First-principles data

## Ba3Lu2O6 (I4/mmm)
r²SCAN results
volumetric mass density: 7.20 g/cm3
energy relative to the most stable decomposition products: 16 meV/atom
cohesive energy (E_coh): 6.16 eV/atom

## orthorhombic Co3V2O8
r2SCAN+U results
volumetric mass density: 4.69 g/cm3
energy relative to the most stable decomposition products: -27 meV/atom
expt.: density 4500 kg/m³